Computed values

Compound & Symmetry & Method & Modulus of rigidity (Hill average) [GPa] & Young's modulus (Voigt–Reuss–Hill average) [GPa] & C11 [GPa] & C12 [GPa] & C44 [GPa] & experiment \\
\hline
cubic SnO2 & Fd-3m & PET-MAD-S 1.6 (machine-learned potential) & 15.24 & 43.35 & 102.6 & 88.80 & 25.73 & SnO2 (P42/mnm): shear modulus 98 GPa (polycrystal, 293 K), Young's modulus 263 GPa (298 K) \\